Simulation summary

crystal & case & method & remark & energy change on adsorption of the intact molecule (negative if bound) [eV] \\
\hline
a-Si$_{3}$N$_{4}$ with 4.3 NH$_{2}$/nm² and 4.3 NH/nm² & HfCl4 adsorbed on a full inhibitor layer of acetylacetone (enol) (bound by Hacac + NH2* → C5H7O2* + NH3; 3.4 per nm²), 1.16 nm² cell & r2SCAN+rVV10 & not checked against measurements; one patch of a glass that a learned potential made; the slab has a lower form & -1.47 \\
amorphous HfO$_{2}$ surface with an OH density of 6.7 nm⁻² & 1-hexene adsorbed, 1.19 nm² cell & r2SCAN+rVV10 & not checked against measurements; one patch of a glass that a learned potential made & -0.88 \\
SiOCH model surface of methylated a-SiO$_{2}$ (2.8 Si-CH$_{3}$/nm², 1.4 OH/nm²) & iodoethane adsorbed, 1.45 nm² cell & rev-vdW-DF2//r2SCAN+rVV10 & not checked against measurements; one patch of a glass that a learned potential made; the slab may have a lower form & -0.53 \\
TiN(111), with a full layer of O in the places of the next N, and H on one O in three & tetrakis(dimethylamido)molybdenum adsorbed, 0.93 nm² cell & optB88-vdW//r2SCAN+rVV10 & not checked against measurements; a lower, reacted state exists & -1.32 \\
bare Ru(0001) slab & dicarbonyl(cyclopentadienyl)(ethyl)ruthenium adsorbed on a full inhibitor layer of butanethiol (bound by BuSH → C4H9S* + ½ H2; 5.7 per nm²), 1.57 nm² cell & optB88-vdW//r2SCAN+rVV10 & not checked against measurements & -0.49 \\
bare Cu(111) & HfCl4 adsorbed on a full inhibitor layer of CF3COOH (bound by CF3COOH → C2O2F3* + ½ H2; 6.1 per nm²), 1.48 nm² cell & rev-vdW-DF2//r2SCAN+rVV10 & not checked against measurements & -0.29 \\
amorphous Al$_{2}$O$_{3}$ surface with an OH density of 7.2 nm⁻² & MoO2Cl2 adsorbed on a full inhibitor layer of butyl(dimethylamino)dimethylsilane (bound by SiMe2(nBu)(NMe2) + H* → SiC6H15* + C2H7N; 2.7 per nm²), less one molecule per cell,, 1.11 nm² cell & rev-vdW-DF2//r2SCAN+rVV10 & not checked against measurements; includes a rearrangement of the surface; one patch of a glass that a learned potential made; the reference layer relaxed to a lower form; the slab has a lower form & -0.74 \\
amorphous WO3 with 4.1 OH per nm² (a model of tungsten's native oxide) & (benzene)(1,3-cyclohexadiene)ruthenium adsorbed, 1.46 nm² cell & rev-vdW-DF2//r2SCAN+rVV10 & not checked against measurements; one patch of a glass that a learned potential made & -0.86 \\
Cu$_{2}$O(100) with 5.6×10¹⁴ cm⁻² bridging OH (copper native oxide model) & HfCl4 adsorbed on a full inhibitor layer of ethanol (bound by EtOH + OH* → C2H5O* + H2O; 5.6 per nm²), less one molecule per cell,, 1.43 nm² cell & rev-vdW-DF2//r2SCAN+rVV10 & not checked against measurements & -0.65 \\
bare W(110) slab & tetrakis(dimethylamido)zirconium adsorbed on a full inhibitor layer of acetic acid (bound by AcOH → C2H3O2* + ½ H2; 7.4 per nm²), 1.48 nm² cell & r2SCAN+rVV10 & not checked against measurements & -0.61 \\
pristine C54-TiSi$_{2}$(001) & MoCl5 adsorbed on a full inhibitor layer of aniline (bound by aniline → C6H6N* + H*; 4.5 per nm²), 1.57 nm² cell & rev-vdW-DF2//r2SCAN+rVV10 & not checked against measurements; the adsorbed precursor is ionized, so this holds only at about one per cell; the slab has a lower form & -0.81 \\
a-Si$_{2}$N$_{2}$O with NH$_{2}$, OH and NH surface densities of 1.7, 3.4 and 3.4 nm⁻² & SiCl4 adsorbed, 1.18 nm² cell & HSE06-D3(BJ)//r2SCAN+rVV10 & not checked against measurements; one patch of a glass that a learned potential made; the slab has a lower form & -0.56 \\
bare Mo(110) slab & MoCl5 adsorbed on a full inhibitor layer of butylamine (bound by BuNH2 → C4H10N* + ½ H2; 5.9 per nm²), less one molecule per cell,, 1.54 nm² cell & r2SCAN+rVV10 & not checked against measurements; it binds more strongly between the inhibitors; the adsorbed precursor is ionized, so this holds only at about one per cell & -1.99 \\
amorphous Ta$_{2}$O$_{5}$ surface with an OH density of 4.7 nm⁻² & MoO2Cl2 adsorbed, 1.27 nm² cell & ωB97M-V//r2SCAN+rVV10 & not checked against measurements; includes a surface proton's move; one patch of a glass that a learned potential made; the slab has a lower form & -1.62 \\
4H-SiC(0001), with one H on each top Si atom & butanethiol adsorbed, 0.98 nm² cell & optB88-vdW//r2SCAN+rVV10 & not checked against measurements; on the hexagonally stacked one of this polytype's two terraces & -0.51 \\
bare Co(0001) & H2O adsorbed on a full inhibitor layer of bis(dimethylamino)dimethylsilane (bound by SiMe2(NMe2)2 → SiC6H17N2* + ½ H2; 0.7 per nm²), 1.47 nm² cell & rev-vdW-DF2//r2SCAN+rVV10 & r2SCAN+rVV10 missed its lab check on layers' densities and losses & -0.39 \\